Simulation summary

We ran r2SCAN+rVV10 on KAl3As2S2 (space group I-4m2, tetragonal) and found that its energy of formation is -1.00 eV/atom.
We ran DFT (LDA) on TlScHf2N2 (space group P63/mmc, hexagonal) and found that its energy of formation is -1.56 eV/atom.
We ran DFT (r2SCAN) on Ca2BeZn3P4 (space group P21/m, monoclinic) and found that its energy of formation is -0.84 eV/atom.
When HfAu2 (space group I4/mmm) is calculated with DFT (r2SCAN), the energy of formation is -0.60 eV/atom.
When LaAcN2 (space group Pc) is calculated with r2SCAN+rVV10, the energy of formation is -1.47 eV/atom.
When IrTe3 (space group Im-3, cubic) is calculated with r2SCAN+rVV10, the energy of formation is -0.02 eV/atom.
When ScInSe2 (space group R-3m, rhombohedral) is calculated with r2SCAN+rVV10, the energy of formation is -1.36 eV/atom.
When In2GaAlTe4 (space group P3m1, trigonal) is calculated with r2SCAN+rVV10, the energy of formation is -0.41 eV/atom.